Q: What does HSE06 on r2SCAN geometries give for an O atom (bonded to 4 In; 3.37 Å from the defect) at an O vacancy holding two H (charge 0; as two H on metals; the missing O was bonded to 3 In; nearest metals In at 2.0 Å, In at 2.1 Å, In at 2.2 Å, In at 3.3 Å and Zn at 3.3 Å) in amorphous indium zinc oxide with an atomic In:Zn ratio of 5:1 (remark: such values missed their lab check; a learned potential made the glass)?
A: The quadrupole coupling C_Q of ¹⁷O is 3.18 MHz.

Task: estimate the r2SCAN+rVV10 result for the etch step (*Ge)3GeF + MeOH(g) → (*Ge)3Ge(OCH3) + HF(g) (MeOH replacing F) on Ge(111) with one F on each top Ge atom (1.25 nm² surface cell).
Answer: Ge-O distance at the transition state (a bond that the reaction forms) 1.96 Å, F-H distance at the transition state (a bond that the reaction forms) 1.56 Å, O-H distance at the transition state (a bond that the reaction breaks) 1.00 Å, Ge-F distance at the transition state (a bond that the reaction breaks) 2.25 Å and lower bound on the transition state's imaginary frequency 104 cm-1

Task: estimate the TASK on r2SCAN geometries result for bulk CdTe (F-43m) in which 3.12% of the cadmium sites are occupied by aluminum (impurity density 4.5×10²⁰ cm⁻³) (neutral dopants in a periodic supercell, lattice constants fixed at the undoped r2SCAN+rVV10 values, without SOC) (remark: the same calculation in HSE06 missed its lab check).
Answer: computed change in the band gap (undoped host with as many electrons in jellium) -0.032 eV

Q: What does DD-RSH-CAM give for Re on the Sc site (ReSc) in cubic O$_{3}$Sc$_{2}$ (Ia-3) (8a site, CN = 6 (O), d$_{avg}$ = 2.12 Å)?
A: The distance from the Re atom to its nearest neighbour, O (charge +1) is 2.03 Å, the displacement of the Re atom from the lattice site (charge +1) is 0.00 Å, the distance from the Re atom to its nearest neighbour, O (charge 0) is 2.11 Å, the displacement of the Re atom from the lattice site (charge 0) is 0.00 Å, the distance from the Re atom to its nearest neighbour, O (charge -1) is 2.17 Å and the displacement of the Re atom from the lattice site (charge -1) is 0.02 Å.

Q: What does HSE06-D3(BJ)//r2SCAN+rVV10 give for the etch step *Zn + *OH + HF(g) + HF(g) → *Zn-F + HF(g) + H2O(g) (HF turning OH into H2O, with a second HF as the proton's relay) on hydroxylated wurtzite ZnO(10-10), with 3.0 terminal OH, 3.0 bridging OH and 3.0 H2O per nm² (1.34 nm² surface cell) (remark: not checked against measurements)?
A: The co-adsorption energy of both molecules before reaction (negative if bound) is -1.00 eV, the reaction energy (from the separated reactants to the separated products) is -0.31 eV, the reaction energy (from the separated reactants to the adsorbed products, before desorption) is -1.61 eV and the desorption energy of both gaseous products is 1.30 eV.

Task: estimate the r2SCAN result for a Zn atom (bonded to 4 O; 2.44 Å from the defect) at interstitial H (charge -1; as a hydroxyl; nearest metals Ga at 2.4 Å, Zn at 2.4 Å, Zn at 2.5 Å, Ga at 3.0 Å and Ga at 3.4 Å) in amorphous Ga-Zn oxide (Ga:Zn = 2:1) (remark: not checked against measurements; a learned potential made the glass; metals trap two of the electrons; includes a lasting rearrangement of the glass; without the cell's charged background, about 0.2 eV higher per unit of positive charge; with the core hole its sign may differ).
Answer: initial-state Zn 1s binding-energy shift (relative to its element's mean in the defect-free film) 0.53 eV and initial-state Zn 1s binding-energy shift (relative to the same atom without the defect) 0.57 eV

Task: estimate the r2SCAN result for the N–H complex (N$_{\mathrm{O}}$–H$_{\mathrm{i}}$) in rhombohedral AlLaO$_{3}$ (R-3c) (lowest-energy configuration for each charge state) (remark: rough, as the host's stress is far from linear; not checked against measurements).
Answer: lowest principal value of the elastic dipole (positive if it expands the crystal) (charge 0) 2.9 eV, middle principal value of the elastic dipole (positive if it expands the crystal) (charge 0) 5.9 eV and highest principal value of the elastic dipole (positive if it expands the crystal) (charge 0) 10.9 eV

Q: What does HSE06 give for defect complex V_Al + 2 H near the heterointerface of an amorphous Al$_{2}$O$_{3}$ film on amorphous InGaZnO$_{4}$ (1.8 angstroms inside the Al$_{2}$O$_{3}$ (amorphous) from interface 1) (remark: one site in one model)?
A: The net spin moment (charge state -1) is 0.00 μB.

Q: What does ωB97X-D3(BJ) give for gaseous La(OAc)3⁺ (doublet, rearranged, cation of: tris(acetato)lanthanum)?
A: The Hirshfeld charge on the La atom is 1.12 e and the Hirshfeld spin population on the La atom is 0.00.

Q: What does HSE06 give for the C–H complex (C$_{\mathrm{O}}$–H$_{\mathrm{i}}$) in ordered Hf$_{0.5}$Zr$_{0.5}$O$_{2}$ (Pc) (at an O site coordinated by 2 Hf and 1 Zr (mean distance 2.11 Å), magnetic moment 1 μB in charge state +2 and 0 μB in charge state +1, metastable configuration in charge state +1) (remark: it has rearranged away from the named sites; one charge is never the lowest (negative U); such energies were too low in their lab check)?
A: The vertical emission energy if radiative (electron capture at charge +2) is 2.14 eV and the vertical photoionization energy (electron release from charge +1) is 4.35 eV.

Q: What does r2SCAN+rVV10 on rescaled PBEsol geometries give for step B, running along a close-packed row and exposing a triangular microfacet, on the titanium-terminated (111) surface of cubic titanium nitride (TiN) (Fm-3m) (unreconstructed single-layer step, (553) vicinal, 11.2 Å terraces, lowest-energy PBEsol edge termination at midway chemical potentials, least-coordinated atom Ti with 3 neighbours, 0.67 excess N atoms per period relative to bulk and terraces) (remark: this method missed its lab check; run without spin, though a magnetic state lies lower; the unreconstructed terrace may be unstable against steps)?
A: The step formation energy per period (chemical potentials midway between the pure elements' limits) is -640 meV, the step formation energy per length (chemical potentials midway between the pure elements' limits) is -213.8 meV/Å, the step formation energy per period (Ti-rich, at pure Ti's chemical potential) is 723 meV and the step formation energy per period (N-rich, at pure N's chemical potential) is -2004 meV.

Task: estimate the optB88-vdW on rev-vdW-DF2 geometries result for an ordered monolayer of the carboxylic acid C5H10O2 (R-COOH → RCOO* + ½ H2, R = butyl) on pristine Al(111) (3.63 molecules/nm², 1 per cell) (remark: this kind of calculation missed its lab check; such changes were mostly too negative; noisy by about 0.05 eV; a thicker slab binds a little more weakly).
Answer: change in work function on coating -1.22 eV

Q: What does PBEsol give for substitutional Co on the Ni site at the Σ7(321)[-111] symmetric tilt grain boundary in CsCl-type NiAl (GB solute coverage = 3.26 atoms nm⁻²) (remark: the functionals differ on the solute's moment)?
A: The magnetic moment of the Co solute is 0.00 μB.

Q: What does LAK on r2SCAN geometries give for an In atom (bonded to 6 O; 3.67 Å from the defect) at an O vacancy holding two H (charge 0; as two H on metals; the missing O was bonded to 4 In; nearest metals In at 2.1 Å, In at 2.2 Å, In at 2.4 Å, In at 2.6 Å and In at 3.8 Å) in a-In–Ga–Zn–O with cation ratio In:Ga:Zn = 3:1:1 (remark: such values missed their lab check, which had only other elements; a learned potential made the glass; the structure isn't a minimum in HSE06)?
A: The quadrupole coupling C_Q of ¹¹⁵In is -204 MHz.

Q: What does PBEsol ΔSCF on r2SCAN+rVV10 geometries give for a surface Ta atom (bonded to 5 N and H, and to C of the adsorbate; 0.6 Å below the adsorbate-free surface's top heavy atom; one of 2 alike) beside intact adsorbed AlEt3 on clean, distorted cubic TaN(100) surface (coverage 0.65 × 10¹⁴ cm⁻²) (remark: its lab check passed, but had no case like this; the thin slab distorts; the surface is metastable, as it has a lower form; the slab is probably too thin, so it may be 0.4 eV off)?
A: The core-level Ta 4f7/2 binding-energy shift (relative to the substrate's own line) is -0.17 eV.

Task: estimate the ωB97M-V//ωB97X-D3(BJ) result for the gas-phase proton-transfer reaction SiHCl$_{3}$ + (CH$_{3}$)$_{3}$CNH$_{2}$ → SiHCl$_{2}$NHC(CH$_{3}$)$_{3}$ + HCl.
Answer: reaction enthalpy at 298 K 14.7 kJ/mol, Gibbs energy of reaction at 100 °C and 1 bar 23.4 kJ/mol, Gibbs energy of reaction at 200 °C and 1 bar 26.3 kJ/mol, Gibbs energy of reaction at 300 °C and 1 bar 29.2 kJ/mol and Gibbs energy of reaction at 400 °C and 1 bar 32.0 kJ/mol

Q: What does rev-vdW-DF2//r2SCAN+rVV10 give for the removal of one surface atom as Nb(g) on initially bare Nb(110), after adsorbing 4.3 O per nm² (0.92 nm² cell) (remark: not checked against measurements; an upper bound)?
A: The removal energy (at the easiest site found, with any ligands taken from the surface) is 7.99 eV.

Q: What does rev-vdW-DF2 give for near-surface S out-diffusion in Ru(10-10) (1.4 S atoms/nm², from the most stable site 2.15–4.3 Å below the surface to the most stable surface site) (remark: not checked against measurements; metastable, as a structure with a displaced host atom lies lower; the saddle leads to a state with a displaced host atom; not the effective barrier, as the route passes a lower minimum that would trap the atom)?
A: The energy of the saddle point relative to the starting site (without zero-point energy) is 0.09 eV.

Q: What does HSE06 give for Au on Si's site near the interface of pseudomorphic Si0.75Ge0.25 on Si(001) (2.0 Å into Si from interface 1, 4-fold Si-coordinated site) (remark: one site in one model; this method missed its lab check)?
A: The isotropic Au-197 hyperfine coupling of the atom with the most spin (charge state -2) is -27.0 MHz.

Q: What does r2SCAN+rVV10//rev-vdW-DF2 give for the reaction Al(CH$_{3}$CH(CH$_{2}$)CH$_{3}$)2Br* → Al(CH$_{3}$CH(CH$_{2}$)CH$_{3}$)2* + Br* on Al-terminated D023-ZrAl$_{3}$(110) (remark: the same calculation in rev-vdW-DF2 missed its lab check; a lower path, on which other bonds change too, may exist)?
A: The activation barrier from the adsorbed reactant is 0.21 eV and the energy of the transition state relative to the gas-phase reactant is -1.63 eV.

Task: estimate the ωB97M-V//ωB97X-D3(BJ) result for the gas-phase dissociation Cu(nacnac)(PF3) → Cu(nacnac) + PF3 (nacnac: N,N'-dimethyl-2,4-pentanediiminato) (remark: not checked against measurements).
Answer: bond dissociation energy at 0 K 1.18 eV

Q: What does r2SCAN+rVV10 give for the band of the bend of CH bonded to two C and two W (mixed with the bend of CH bonded to two C and W; the highest in wavenumber of 5 such; 2 modes per cell) at the reacting site after the step RuCp2 → Ru(C5H5)* + C5H5* on bare W(110) (1.1 nm² cell) (remark: not checked against measurements; the product may have lower forms)?
A: The infrared intensity (per cell, field normal to the surface) is 0.1 km/mol.

Q: What does DD-RSH-CAM give for Pd on the Sb site (PdSb) in orthorhombic Sb$_{2}$Se$_{3}$ (Pnma) (4c Wyckoff site, 5 Se neighbors, mean distance 2.84 Å) (remark: less sure for a partly filled d or f shell)?
A: The transition level above valence band (+1/0) is 0.13 eV, the transition level below conduction band (+1/0) is 1.24 eV, the transition level above valence band (0/-1) is 0.50 eV and the transition level below conduction band (0/-1) is 0.88 eV.

Q: What does r2SCAN give for Cl_i defect in amorphous In-Ga-Zn oxide, cation ratio In:Ga:Zn = 2:1:2 (charge -1, as a chloride ion, with Cl bonded to Zn at 2.36 Å, In at 2.58 Å, In at 2.83 Å) (remark: a learned potential made the glass)?
A: The highest harmonic wavenumber of the defect's atoms, with the host held is 270 cm-1 and the Bader charge of that Cl is -0.66 e.

Q: What does r2SCAN+rVV10 give for a surface As atom (bonded to 2 In, and to O of the adsorbate; 0.2 Å above the adsorbate-free surface's top heavy atom) beside adsorbed atomic O on clean In$_{0.5}$Ga$_{0.5}$As(110) surface (coverage 0.69 × 10¹⁴ cm⁻²) (remark: the alloy is an ordered stand-in; a bond of the surface opens)?
A: The shortest bond length As-In is 2.60 Å, the longest bond length As-In is 2.70 Å and the bond length As-O (to the adsorbate) is 1.80 Å.

Q: What does HSE06 give for the Sc–H complex (Sc$_{\mathrm{Hf}}$–H$_{\mathrm{i}}$) in monoclinic HfO$_{2}$ (lowest-energy configuration for each charge state) (remark: the supercell may bias an open shell's anisotropy; not checked against measurements)?
A: The lowest principal value of the elastic dipole (positive if it expands the crystal) (charge +1, Fermi level at the valence band top) is -2.1 eV, the middle principal value of the elastic dipole (positive if it expands the crystal) (charge +1, Fermi level at the valence band top) is 1.1 eV and the highest principal value of the elastic dipole (positive if it expands the crystal) (charge +1, Fermi level at the valence band top) is 7.2 eV.

Q: What does RPBE on r2SCAN geometries give for vacancy-mediated migration of Fe in tetragonal CNTi$_{2}$ (I4$_{1}$/amd) (alloy with ordered site occupancy, diffusing atom at a Ti lattice site, forming a pair with a missing Ti atom) (remark: not checked against measurements)?
A: The solute-vacancy binding energy (positive if they attract) is 0.14 eV.

Q: What does r2SCAN molecular dynamics give for one impact of a neutral 50 eV Ar atom on α-cristobalite SiO2(101) with 4.9 F per nm² (incident along the normal, aimed at a point 0.1 Å from the highest Si atom, on a line that passes 0.72 Å from F 1.3 Å above the top and 0.10 Å from Si 0.1 Å below the top, slab at 0 K, at the moment of the greatest force on the projectile) (remark: one trajectory, not a mean)?
A: The force on the projectile is 42.1 eV/Å, the distance from the projectile to the nearest F atom is 1.44 Å, the depth of the projectile (below the host's highest atom, negative above it) is -2.22 Å and the kinetic energy of the projectile is 28.02 eV.

Q: What does HSE06 give for the Ca–Zr complex (CaAl–ZrAl) in wurtzite AlN (P6$_{3}$mc) (charge +1, spin 1/2, about C1 symmetry, nucleus: N with 3 Al at 1.90 to 1.94 Å and 1 Ca at 2.19 Å, with the most spin)?
A: The principal ¹⁴N hyperfine value (smallest in size) is -11.0 MHz, the principal ¹⁴N hyperfine value (middle in size) is -11.1 MHz, the principal ¹⁴N hyperfine value (largest in size) is 96.1 MHz and the core-polarization part of the isotropic ¹⁴N hyperfine coupling is -35.5 MHz.

Q: What does r2SCAN give for Pd on Al's site in Al8SbAs7 (F-43m) (an ordered alloy, on the 16e site with 3 As + 1 Sb neighbours at a mean 2.49 Å) (remark: this charge state isn't settled)?
A: The Bader charge of the Pd atom (defect charge -1) is -0.25 e.

Task: estimate the r2SCAN+rVV10 result for the Al adatom on freestanding 1L b-Sb (buckled antimonene) (remark: such values missed their lab check).
Answer: transition level above valence band (+1/0) -0.07 eV, transition level below conduction band (+1/0) 1.58 eV, transition level relative to the vacuum level (+1/0) -5.14 eV, transition level above valence band (0/-1) 1.15 eV, transition level below conduction band (0/-1) 0.35 eV and transition level relative to the vacuum level (0/-1) -3.92 eV

Task: estimate the DD-RSH-CAM result for K on the Al site (KAl) in monoclinic Al$_{7}$BN$_{8}$ (Cm) (ordered alloy, Wyckoff position 4b, coordinated by 4 N at an average distance of 1.90 Å) (remark: a further charge may be stable).
Answer: highest stable charge 4 e